Computed values

crystal  space group  system  theory  remark  κL (⊥ c, 300 K) [W/m-K]  lattice thermal conductivity along the c axis at 300 K [W/m-K]
4H-silicon carbide  #186  point defect In_C, 4H polytype, hexagonal (h) C site, charge +1, 2 unpaired electrons, no free-carrier scattering, 1e20 defects/cm³  PBEsol (partly with r2SCAN force constants) + T-matrix and Boltzmann transport  the same calculation in r2SCAN missed its lab check on dopants that give free carriers; the defect's scattering is probably a little low; leaves out scattering by the defect's spin or reorientation; from a small supercell, whose images affect the defect strongly; sensitive to a small gap between the defect's levels  117  108